Simulation summary

Compound & Symmetry & System & Functional & Remark & Result \\
\hline
Mg4ReN4 & P-43m & - & DFT (PBE) & - & density of states within about 0.2 eV of the Fermi level 0.433 states/eV per atom; spin polarisation near the Fermi level 33.36 %; largest spin moment on one atom 1.567 μB \\
A15 Mo3Si & Pm-3n & - & DFT (PBEsol) & - & density of states within about 0.2 eV of the Fermi level 0.488 states/eV per atom \\
RuIrCo & Imm2 & -1.6% uniaxial deformation along [001] & DFT (PBE) & - & density of states within about 0.2 eV of the Fermi level 1.131 states/eV per atom; mean Fermi velocity 3.859 10⁵ m/s; spin polarisation near the Fermi level -19.33 %; largest spin moment on one atom 0.923 μB; energy relative to the unstrained cell 5.343 meV/atom; uniaxial stress, positive in tension -8.213 GPa \\
MnFe$_3$PdNi$_3$ & P4mm & +1% uniaxial deformation along [110] & DFT (PBE) & doubtful & density of states within about 0.2 eV of the Fermi level 0.769 states/eV per atom; spin polarisation near the Fermi level -53.57 %; largest spin moment on one atom 3.489 μB; energy relative to the unstrained cell 0.471 meV/atom \\
PtS & - & sheet & DFT-LDA & - & density of states within about 0.2 eV of the Fermi level 0.547 states/eV per atom \\
CaMnSe$_3$ & I4/m & -0.75% (110) biaxial strain & DFT (PBE) & not the ground state; doubtful: the cell's symmetry or starting geometry may have kept it from a lower structure & density of states within about 0.2 eV of the Fermi level 0.319 states/eV per atom; largest spin moment on one atom 2.933 μB; energy relative to the unstrained cell 1.082 meV/atom \\
ordered MoSe$_{0.5}$Te$_{1.5}$ & - & 2D sheet & rSCAN & - & density of states within about 0.2 eV of the Fermi level 0.281 states/eV per atom \\
VNbO$_4$ & Cmmm & - & DFT (r2SCAN) & - & density of states within about 0.2 eV of the Fermi level 0.357 states/eV per atom; spin polarisation near the Fermi level 95.92 %; largest spin moment on one atom 1.776 μB \\
LiNbSO & Pmm2 & -1.6% uniaxial deformation along [100] & DFT (PBE) & - & density of states within about 0.2 eV of the Fermi level 0.302 states/eV per atom; mean Fermi velocity 2.788 10⁵ m/s; energy relative to the unstrained cell 1.729 meV/atom; uniaxial stress, positive in tension -2.144 GPa \\
zinc germanium nitride & P-6m2 & in the ZnSiN$_2$ lattice & PBE+D3(BJ) & doubtful & density of states within about 0.2 eV of the Fermi level 0.278 states/eV per atom \\
MoNiSi & F-43m & - & DFT (PBEsol) & - & density of states within about 0.2 eV of the Fermi level 1.041 states/eV per atom; mean Fermi velocity 1.978 10⁵ m/s; spin polarisation near the Fermi level 21.59 %; largest spin moment on one atom 0.837 μB \\
B2 cobalt aluminide & - & +4.5% uniaxial deformation along [111] & DFT (r2SCAN) & - & density of states within about 0.2 eV of the Fermi level 0.393 states/eV per atom; mean Fermi velocity 3.230 10⁵ m/s \\
Fe$_4$Co$_3$ & R-3m & - & PW91 & - & density of states within about 0.2 eV of the Fermi level 1.239 states/eV per atom; spin polarisation near the Fermi level -51.68 %; largest spin moment on one atom 2.496 μB \\
cubic antiperovskite MgCNi$_3$ & - & at p = 9 GPa & DFT (PBEsol) & - & density of states within about 0.2 eV of the Fermi level 0.836 states/eV per atom \\
NbNiCo2 & P4/mmm & on the lattice of NbRhCo2 & DFT (PBEsol) & - & density of states within about 0.2 eV of the Fermi level 0.704 states/eV per atom; mean Fermi velocity 2.265 10⁵ m/s; spin polarisation near the Fermi level -65.04 %; largest spin moment on one atom 0.440 μB; Drude plasma energy (mean over directions) 3.543 eV; Drude plasma energy (in the basal plane) 3.649 eV \\
magnesium & Im-3m & - & WC & - & density of states within about 0.2 eV of the Fermi level 0.425 states/eV per atom; mean Fermi velocity 11.29 10⁵ m/s \\